Calculated properties

According to DFT (PBEsol), orthorhombic AgCuPdSn (space group #47) has a density of states within about 0.2 eV of the Fermi energy of 0.367 states/eV per atom and a ⟨vF⟩ of 8.805 10⁵ m/s. According to N12, cubic Ba6SnO8 (space group #225) has a B0 of 78 GPa. At the DFT (LDA) level, IrRuNi4Al6 (space group I4mm) (remark: doubtful: it includes the strain energy of another functional's geometry) shows a formation energy per atom of -0.75 eV/atom. According to hybrid DFT (HSE06), orthorhombic Ba3GaAlSn2 (space group #44) has a lowest q = 0 optical phonon frequency ν_opt (minus sign if imaginary) of 45.96 cm-1. According to DFT (PBEsol), Ag8In3 (space group C2/m) (+2.4% shear strain between [100] and [010]) has a density of states within about 0.4 eV of the Fermi energy of 0.272 states/eV per atom, an E_strain of 1.872 meV per atom and a shearing stress (τ) of 1.288 GPa. At the HSE06+D3 level, C18H10S4 (space group P-1) (at 2 GPa) shows a computed smallest valence-to-conduction band gap at the same k-point of 1.584 eV. At the GFN1-xTB (tight binding) level, trigonal ordered Ge0.2Si0.8C (space group #156) (on the lattice of SnSi4C5) shows a B0 of 184 GPa. According to r²SCAN+rVV10, rhombohedral In2B2N3P (space group #160) has a cell volume per atom of 11.8 Å3/atom.